DFT results

## L12 Fe3Ni
MEAM (force field) results
mixing energy relative to Ni and Fe in the Fm-3m structure: -11.07 meV atom⁻¹